Simulation summary

Ir (Fm-3m), free-standing 1.09 nm thick (110) film, 8 atomic layers, with 9.5 O atoms/nm² adsorbed in an ordered layer on the top face, 300 K, current along [1-10]; PBEsol + non-self-consistent spin-orbit coupling on rescaled r2SCAN geometries (remark: not checked against measurements; for the clean film: a lower magnetic state may have been missed; for the clean film: functionals differ widely on its moments); ratio to the clean film's ballistic conductance (along the same crystal direction): 0.979